DFT results

* thallium(I) tungstate in P-3m1, no. 164: r²SCAN computed band gap 3.58 eV
* Mg26CoO27 in Fm-3m: HSE computed band gap 4.34 eV
* tantalum orthoborate in I4<sub>1</sub>/amd, no. 141, start: HSE06: GW (G0W0 from HSE06) computed band gap 6.04 eV
* Sr<sub>2</sub>CuO<sub>2</sub>Br in R-3m, no. 166: HSE computed band gap 4.20 eV
* GeSi<sub>31</sub> in I-43m, no. 217: HSE computed band gap 1.13 eV
* Na<sub>7</sub>LiLu<sub>8</sub>S<sub>16</sub> in R-3m, no. 166: HSE computed band gap 3.28 eV
* YMg<sub>2</sub>Ga<sub>2</sub> in P4/mmm, no. 123: r²SCAN computed band gap 0.00 eV